- La2BiO2 (I4/mmm), Hf substituting for Bi, 1 in 5: DFT-HSE06 (remark: doubtful: it includes the strain energy of another functional's geometry) ΔE_sub 3.09 eV
- VMo3Ge5Si3 (Pm, monoclinic), aluminum replacing germanium (site 1 of 5), site fraction 1/10: r2SCAN+SOC (remark: doubtful: it includes the strain energy of another functional's geometry) ΔE_sub 0.07 eV
- M-type lutetium tantalate, platinum replacing tantalum, site fraction 1/4: BEEF-vdW ΔE_sub 10.21 eV
- SrMg2Ag9 (C2/m, monoclinic), zinc replacing silver (site 1 of 3), site fraction 1/27: DFT-r2SCAN ΔE_sub -0.30 eV
- La2YAlO6 (R-3, rhombohedral), lutetium replacing yttrium, site fraction 1/4: DFT-r2SCAN ΔE_sub -0.16 eV
- Sc6TeO12 (R-3), Pb substituting for Sc, 1 in 12: DFT-r2SCAN (remark: doubtful: the cell isn't fully relaxed) ΔE_sub 8.32 eV
- strontium hafnate (Cmcm, orthorhombic), indium replacing strontium (4-fold site), site fraction 1/8: DFT-HSE06 (remark: doubtful: it includes the strain energy of another functional's geometry) ΔE_sub 5.45 eV
- In3AlAsSb3 (Amm2, orthorhombic), germanium replacing arsenic, site fraction 1/4: WC (remark: doubtful: it includes the strain energy of another functional's geometry) ΔE_sub 0.96 eV
- W2Ir9Pd (P4/mmm), Ni substituting for Pd, 1 in 4: BEEF-vdW ΔE_sub -0.17 eV
- Zr5Ge3 (P63/mcm, hexagonal), antimony replacing germanium, site fraction 1/12: DFT-HSE06 ΔE_sub 0.31 eV
- CdHg3STe3 (Amm2), Cl substituting for S, 1 in 4: r2SCAN+SOC (remark: doubtful: it includes the strain energy of another functional's geometry) ΔE_sub -0.14 eV
- BaW4O12 (Im-3m, cubic), tin replacing tungsten, site fraction 1/8: OFR2 (remark: doubtful: it includes the strain energy of another functional's geometry) ΔE_sub 2.63 eV
- Au12Ag3Al (P4/mmm), In substituting for Au (site 2 of 5), 1 in 24: DFT-r2SCAN (remark: doubtful) ΔE_sub 0.13 eV
- Ti2Ni2Al (P4/mbm, tetragonal), silver replacing nickel, site fraction 1/12: DFT-HSE06 (remark: doubtful: it includes the strain energy of another functional's geometry) ΔE_sub 1.55 eV
- tantalum digermanide (P3212, trigonal), bismuth replacing germanium, site fraction 1/18: DFT-PBEsol ΔE_sub 2.13 eV
- YScInN3 (Pmmn), Ge substituting for In, 1 in 8: DFT-PBEsol ΔE_sub 1.16 eV